Simulation summary

Crystal	Space group	System	Method	Remark	⁷³Ge isotropic HF parameter a [MHz]	Anisotropic ⁷³Ge hyperfine coupling constant b (A∥ = a + 2b) [MHz]
α-quartz GeO2	P3121	F on O's site next to Hf on Ge's site, charge 0, spin 1/2, about C1 symmetry, nucleus: Ge with 3 O at 1.75 to 1.77 Å, with the most spin	DFT-HSE06	this charge is never the stable one; the isotropic part lacks core polarization	-538	-19.1